Calculated properties

According to DFT-r2SCAN, NdNi2Bi2 [P4/nmm, No. 129] has a nearest neighbours (Ni–Bi) of 2.54 Å and a nearest neighbours (Nd–Ni) of 3.28 Å. According to DFT-r2SCAN, Pd9PtIn2 [P4/mmm, No. 123] has a nearest neighbours (Pd–Pd) of 2.78 Å, a nearest neighbours (Pd–Pt) of 2.78 Å and a nearest neighbours (Pd–In) of 2.80 Å. According to DFT-r2SCAN, RbB3O5 [P212121, No. 19] has a nearest neighbours (B–O) of 1.35 Å and a nearest neighbours (Rb–O) of 2.83 Å. According to DFT-r2SCAN, Li2PdTeO6 [Pnn2, No. 34] has a nearest neighbours (Li–O) of 1.91 Å, a nearest neighbours (Te–O) of 1.93 Å and a nearest neighbours (Pd–O) of 1.98 Å. At the DFT-r2SCAN level, Pt2ZrIn [Fm-3m, No. 225] shows a nearest neighbours (Pt–In) of 2.86 Å and a nearest neighbours (Pt–Zr) of 2.86 Å. At the DFT-r2SCAN level, Hf3Zn2Al4 [C2/m, No. 12] shows a nearest neighbours (Zn–Al) of 2.48 Å and a nearest neighbours (Hf–Al) of 2.93 Å. According to DFT-r2SCAN, NaAuO2 [Cmcm, No. 63] has a nearest neighbours (Au–O) of 2.00 Å and a nearest neighbours (Na–O) of 2.37 Å. At the DFT-r2SCAN level, Sc2Fe3Si5 [Ibam, No. 72] shows a nearest neighbours (Fe–Si) of 2.21 Å and a nearest neighbours (Sc–Si) of 2.75 Å. At the DFT-r2SCAN level, Rb2Sr2NpO6 [C2/m, No. 12] shows a nearest neighbours (Np–O) of 2.08 Å, a nearest neighbours (Sr–O) of 2.49 Å and a nearest neighbours (Rb–O) of 2.88 Å. According to DFT-r2SCAN, Ti5NbPt6 [Cmmm, No. 65] has a nearest neighbours (Ti–Pt) of 2.76 Å and a nearest neighbours (Ti–Nb) of 2.79 Å. At the r2SCAN+rVV10 level, Sr3SnCl8 [I4/mmm, No. 139] shows a nearest neighbours (Sn–Cl) of 2.98 Å and a nearest neighbours (Sr–Cl) of 3.00 Å. At the r2SCAN+rVV10 level, FrBiCl14 [P1, No. 1] shows a nearest neighbours (Cl–Cl) of 2.02 Å, a nearest neighbours (Bi–Cl) of 2.47 Å and a nearest neighbours (Fr–Cl) of 3.53 Å. According to DFT-r2SCAN, Y4Rh7Sb6 [Im-3m, No. 229] has a nearest neighbours (Rh–Sb) of 2.70 Å and a nearest neighbours (Y–Rh) of 3.09 Å. At the DFT-r2SCAN level, YZr3Al8 [R3m] shows a nearest neighbours (Al–Al) of 2.65 Å, a nearest neighbours (Zr–Al) of 3.08 Å and a nearest neighbours (Y–Al) of 3.15 Å. According to DFT-r2SCAN, Ni3Zn22 [C2/m, No. 12] has a nearest neighbours (Ni–Zn) of 2.45 Å and a nearest neighbours (Zn–Zn) of 2.48 Å. At the r2SCAN+rVV10 level, Cs8O3Br2 [C2/m, No. 12] shows a nearest neighbours (Cs–O) of 2.78 Å and a nearest neighbours (Cs–Br) of 3.58 Å. According to DFT-r2SCAN, Cr3Ni5 [Cmmm] has a nearest neighbours (Cr–Ni) of 2.50 Å, a nearest neighbours (Ni–Ni) of 2.51 Å and a nearest neighbours (Cr–Cr) of 2.52 Å. At the DFT-r2SCAN level, Mg5AgGa4 [P4/mmm, No. 123] shows a nearest neighbours (Mg–Ag) of 2.87 Å and a nearest neighbours (Mg–Ga) of 2.89 Å. According to DFT-r2SCAN, SrCaZn2 [Fm-3m, No. 225] has a nearest neighbours (Ca–Zn) of 3.27 Å and a nearest neighbours (Sr–Zn) of 3.27 Å. At the r2SCAN+rVV10 level, Cs2BeHfS4 [Fddd, No. 70] shows a nearest neighbours (Be–S) of 2.18 Å, a nearest neighbours (Hf–S) of 2.36 Å and a nearest neighbours (Cs–S) of 3.54 Å. According to DFT-r2SCAN, FeGa2Al6 [P-62m, No. 189] has a nearest neighbours (Fe–Al) of 2.43 Å and a nearest neighbours (Ga–Al) of 2.65 Å. At the DFT-r2SCAN level, BaSrCa [Fmm2] shows a nearest neighbours (Sr–Ca) of 4.11 Å and a nearest neighbours (Ba–Ca) of 4.24 Å. According to DFT-r2SCAN, Zr3TlIn2 [P4/mmm, No. 123] has a nearest neighbours (Zr–In) of 3.12 Å and a nearest neighbours (Tl–Tl) of 3.17 Å. At the r2SCAN+rVV10 level, Au2InTe3 [Cc] shows a nearest neighbours (Au–Te) of 2.67 Å and a nearest neighbours (In–Te) of 2.80 Å.